Calculated properties

We ran WC on ordered In0.6Ga0.4As(100) surface (space group #44) (8.4 Å thick) and found that its ionization potential is 4.90 eV.
We ran DFT (LDA) on scandium aluminate(11-20) surface (space group #161) (5.1 Å thick) and found that its ionization potential is 6.70 eV.
When a slab model of the (0001) surface of tellurium (~12 Å thick) is calculated with PW91, the ionization potential is 5.24 eV.
We ran DFT (PBEsol) on rutile-type silica(100) surface (12.6 Å thick) and found that its ionization potential is 8.55 eV. In the lab, SiO2 (amorphous) shows an ionisation energy of 9.4 eV.
We ran DFT (PBEsol) on CuPt-ordered InAs0.5Sb0.5(11-20) surface (6.7 Å thick) and found that its ionization potential is 4.75 eV.
We ran DFT (PBEsol) on cinnabar-type cadmium telluride(10-10) surface (space group #154) (13.3 Å thick) and found that its ionization potential is 4.38 eV. As measured, CdTe (phase not stated) has an ionisation energy of 5.78 eV (p-type, quoted as hole affinity).
We ran hybrid DFT (HSE06) on Cd3SSeTe(11-20) surface (space group #156) (4.4 Å thick) and found that its ionization potential is 6.27 eV.
We ran DFT (LDA) on a 2D form of GeSc2Te4 and found that its ionization potential is 5.55 eV.
We ran PBE+D3(BJ) on a 2D form of WSSe (space group #156) (2L) and found that its ionization potential is 4.49 eV.
When TiBi2AlO6(11-20) surface (space group #148) (5.5 Å thick) is calculated with DFT (PBE), the ionization potential is 3.55 eV.
We ran PBE+D3(BJ) on a 2D form of BiSb3SeTe5 (space group #8) (1L) and found that its ionization potential is 4.95 eV.
We ran PBE+D3(BJ) on a sheet of BiSbSTe2 (space group R3m) (2 layers) (remark: doubtful) and found that its ionization potential is 4.38 eV.
We ran DFT (PBE) on a sheet of Sn2Ge2Te3Se (remark: doubtful) and found that its ionization potential is 4.48 eV.
We ran DFT (PBE) on a (010)-oriented surface of příbramite (copper antimony diselenide) (8.1 Å thick) and found that its ionization potential is 4.94 eV. Experimentally, CuSbSe2 (Pnma) has an ionisation energy of 4.88 eV (hydrazine solution-processed film).
When ordered AlAs0.5Sb0.5(11-20) surface (space group #156) (8.4 Å thick) is calculated with hybrid DFT (HSE06), the ionization potential is 5.56 eV.
We ran DFT (PBEsol) on a slab model of the (10-10) surface of cadmium selenide (thickness ≈ 11 Å, S substituted for the outermost Se) and found that its ionization potential is 5.84 eV.